DFT results

With harmonic transition-state theory on rev-vdW-DF2, we obtain for the reaction RuCp(CO)* → Ru(CO)* + (Cp)* on Ru(0001) (remark: this method missed its lab check on barriers; close to its periodic image, so may depend on the cell's size; DFT didn't follow the whole path) a log10 of the forward rate coefficient in s⁻¹ at 200 °C of 5.8, a log10 of the forward rate coefficient in s⁻¹ at 300 °C of 6.9, a log10 of the forward rate coefficient in s⁻¹ at 400 °C of 7.8 and a base-10 logarithm of the per-site reverse rate constant in s⁻¹ at 300 °C and unit coverages of 7.4.

With harmonic transition-state theory on RPBE//rev-vdW-DF2, we obtain for the surface step CH2CHCHCHCHCHCC* + O* → CHCHCHCHCHCHCC* + OH* on the (111) face of copper a log10 of the forward reaction rate per site in s⁻¹ at unit coverages and 200 °C of 0.7, a log10 of the forward reaction rate per site in s⁻¹ at unit coverages and 300 °C of 2.8, a log10 of the forward reaction rate per site in s⁻¹ at unit coverages and 400 °C of 4.3 and a base-10 logarithm of the per-site reverse rate constant in s⁻¹ at 300 °C and unit coverages of 7.2.

Calculations on Al(CH3)2ClI* → Al(CH3)ClI* + CH3* on Al-terminated γ-TiAl(110) with harmonic transition-state theory on RPBE//rev-vdW-DF2 yield a log10 of the forward rate coefficient in s⁻¹ at 200 °C of -0.6, a log10 of the forward rate coefficient in s⁻¹ at 300 °C of 1.7, a log10 of the forward rate coefficient in s⁻¹ at 400 °C of 3.3 and a base-10 logarithm of the per-site reverse rate constant in s⁻¹ at 300 °C and unit coverages of 0.5.

With harmonic transition-state theory on r²SCAN+rVV10//rev-vdW-DF2, we obtain for MoO2Br2* → MoOBr2* + O* on Mo(110) already carrying 7.1 × 10¹⁴ CH3/cm² (1.12 nm² cell) (remark: the same calculation in rev-vdW-DF2 missed its lab check on clean surfaces' barriers; may be too fast, as any rise to the separated fragments isn't counted) a log10 of the forward rate coefficient in s⁻¹ at 200 °C of 3.2, a log10 of the forward rate coefficient in s⁻¹ at 300 °C of 4.9, a log10 of the forward rate coefficient in s⁻¹ at 400 °C of 6.1 and a common logarithm of the reaction probability per surface collision from the gas phase at 300 °C, layer blocking not included of 0.0.

Calculations on fluorine transfer from adsorbed Ta(NH2)F to the N-terminated ε-TaN(10-11) surface to form adsorbed Ta(NH2) with harmonic transition-state theory on r²SCAN+rVV10//rev-vdW-DF2 (remark: the same calculation in rev-vdW-DF2 missed its lab check on barriers) yield a log10 of the forward rate coefficient in s⁻¹ at 200 °C of -0.4, a log10 of the forward rate coefficient in s⁻¹ at 300 °C of 1.8, a log10 of the forward rate coefficient in s⁻¹ at 400 °C of 3.4 and a base-10 logarithm of the per-site reverse rate constant in s⁻¹ at 300 °C and unit coverages of 5.6.

Calculations on the elementary step SiIOCH(CH2N(CH3)2)(CH3)* → SiI* + dmap* over Ni-terminated δ-Ni2Si(100) in the b < a < c setting (dmap: 1-dimethylamino-2-propoxide) with harmonic transition-state theory on RPBE//rev-vdW-DF2 (remark: further bonds break past the saddle) yield a log10 of the forward rate coefficient in s⁻¹ at 200 °C of -0.3, a log10 of the forward rate coefficient in s⁻¹ at 300 °C of 1.9 and a log10 of the forward rate coefficient in s⁻¹ at 400 °C of 3.5.

With harmonic transition-state theory on rev-vdW-DF2, we obtain for acac_ad + HCOOH_ad → Hacac_ad + HCOO_ad on the (111) surface of Rh (Hacac: acetylacetone (enol), acac: acetylacetonate) (remark: this method missed its lab check on barriers) a log10 of the forward reaction rate per site in s⁻¹ at unit coverages and 200 °C of 12.4, a log10 of the forward reaction rate per site in s⁻¹ at unit coverages and 300 °C of 12.3, a log10 of the forward reaction rate per site in s⁻¹ at unit coverages and 400 °C of 12.3 and a base-10 logarithm of the per-site reverse rate constant in s⁻¹ at 300 °C and unit coverages of 9.2.

Calculations on the reaction CH3CH2C(O)CHCCHCH* → CH3CH2C(O)CHCCHC* + H* on Ir(211) with harmonic transition-state theory on optB88-vdW//rev-vdW-DF2 (remark: the same calculation in rev-vdW-DF2 missed its lab check on barriers) yield a log10 of the forward rate coefficient in s⁻¹ at 200 °C of 4.7, a log10 of the forward rate coefficient in s⁻¹ at 300 °C of 6.3, a log10 of the forward rate coefficient in s⁻¹ at 400 °C of 7.3 and a base-10 logarithm of the per-site reverse rate constant in s⁻¹ at 300 °C and unit coverages of 4.1.